We ran HSE06 on r²SCAN geometries on an O atom (bonded to 1 In, 1 Ga and 2 Zn; 3.59 Å from the defect) at interstitial H (charge +1; as a hydroxyl; nearest metals Ga at 2.4 Å, Zn at 2.7 Å, Zn at 2.9 Å, Zn at 2.9 Å and Ga at 3.1 Å) in low-density non-crystalline InGaZnO₄ (mass density 5.24 g/cm³) (remark: such values missed their lab check; a learned potential made the glass; the sign means little, as η is near 1) and found that its NQCC C_Q for ¹⁷O is 3.78 MHz.